First-principles data

Si substituting for Hf at the (-111) twin boundary in monoclinic HfO2, charge 0, one solute atom per 1.32 nm² | DD-PBE0 (remark: not checked against measurements) | segregation energy from a substitutional site in bulk HfO2 (negative if bound) (most stable site) -1.53 eV